Computed values

PET-OMat-S+D3(BJ) (machine-learned potential) run on strontium calcium tungsten oxide (SrCaW₂O₈) (P2, no. 3) finished: mean atomic volume = 13.8 Å³/atom
PET-OMat-S (machine-learned potential) run on Ni6Co5Pt (Pm) finished: mean atomic volume = 11.3 Å³/atom
GGA-PBEsol run on copper cadmium aluminum telluride (CuCdAlTe₃) (Cm, no. 8) finished: mean atomic volume = 29.1 Å³/atom
r2SCAN meta-GGA run on Nb-Ru-Rh-Al compound NbRu₂RhAl₂ (P4mm, no. 99) finished: mean atomic volume = 14.2 Å³/atom
r2SCAN meta-GGA run on Ba2Sr3Ca4 (C2/m) finished: mean atomic volume = 52.3 Å³/atom
MACE-MPA-0 (machine-learned potential) run on YScC₃N₆ (Cm, no. 8) finished: mean atomic volume = 12.2 Å³/atom
r2SCAN+rVV10 run on Ti8In (I4/mmm) finished: mean atomic volume = 17.6 Å³/atom
HSE06 hybrid DFT run on Lu-Ti-Ir compound LuTi₂Ir₂ (Fmmm, no. 69) finished: mean atomic volume = 18.8 Å³/atom